| Compound | Symmetry | System | Method | Remark | Result | experiment |
|---|---|---|---|---|---|---|
| Ni3InSnSe2 | R-3m | - | DFT (r2SCAN) | - | lattice constant a 5.441 Å; lattice constant c 13.98 Å | - |
| Zn7Se5Te2 | R3m | neutral zinc-site vacancy (VZn) (site 7 of 7), supercell size: 42 atoms | DFT (r2SCAN) | doubtful | net spin moment of the cell 0.500 μB; largest spin moment on one atom 0.076 μB | - |
| GeSi5 (010) | P2_1/m | d_slab = 7.7 Å, hydrogen termination | DFT (LDA) | doubtful: it includes the strain energy of another functional's geometry | surface energy relative to the bulk and H2 molecules 0.132 J/m² | - |
| Hg4MgSe4Te | Imm2 | - | DFT (r2SCAN) | - | lattice constant a 4.422 Å; lattice constant b 4.432 Å; lattice constant c 30.89 Å; density 6.969 g/cm³; mean distance to the nearest neighbour 2.673 Å; mean distance from Mg to its 4 nearest neighbours 2.680 Å | - |
| barium cadmium bismuth fluoride (BaCdBiF) | - | (100) slab, thickness t ≈ 9 Å (ordered-cell indices) | HISS | - | ionization energy 3.3 eV | - |
| gallium aluminum arsenide (Ga4AlAs5) | I-4 | (100) face, 18.0 Å slab | DFT (PBEsol) | - | electron affinity 3.7 eV | - |
| zirconium oxide (ZrO2) | Pbcn | - | hybrid DFT (HSE06) | - | density 5.507 g/cm³; mean distance to the nearest neighbour 2.043 Å; lattice constant a 4.961 Å; lattice constant b 5.727 Å; lattice constant c 5.231 Å; mean distance from Zr to its 6 nearest neighbours 2.106 Å | ZrO2 (monoclinic, P21/c): density = 5.83 g/cm³ (theoretical (fully dense)) |
| ScGeTe3 | P2_1/m | - | hybrid DFT (HSE06) | - | density of states within about 0.2 eV of the Fermi level 0.312 states/eV per atom | - |
| Cd2Hg3S3Se2 | Imm2 | neutral selenium-site vacancy (VSe) (site 1 of 2), 30-atom supercell, elemental reference states | DFT (r2SCAN) | - | formation energy 1.9 eV | - |
| Nb-Rh-Ni compound NbRhNi2 | Pmmn | - | hybrid DFT (HSE06) | - | density of states within about 0.2 eV of the Fermi level 0.294 states/eV per atom | - |
| Pd3Cu7 | C2/m | - | BEEF-vdW | - | density of states within about 0.2 eV of the Fermi level 0.300 states/eV per atom | - |
| Ba2MgBi2 | Cmc21 | (110) surface, 14.4 Å film | DFT (r2SCAN) | - | ionization energy 2.8 eV | - |